First-principles data

Si(100)-2×1 with the dangling bond of every dimer atom saturated by one Cl, etch step (*Si)2(*SiCl)SiCl + CF2(g) → (*Si)(*SiCl)SiCl-CF2-*Si (CF2 inserting into the Si-Si back bond), 1.18 nm² cell by transition-state theory on rev-vdW-DF2//r2SCAN+rVV10 (remark: r2SCAN+rVV10 missed its lab check on barriers) → log₁₀ of the barrier-crossing rate (s⁻¹ per free site) from the gas phase at 25 °C and 1 Torr -3.8, log₁₀ of the barrier-crossing rate (s⁻¹ per free site) from the gas phase at 250 °C and 1 Torr -2.0, log₁₀ of the barrier-crossing rate (s⁻¹ per free site) from the gas phase at 600 °C and 1 Torr -0.8, base-10 logarithm of the first-order rate constant in s⁻¹ for reaction of the adsorbed reactant at 25 °C 4.5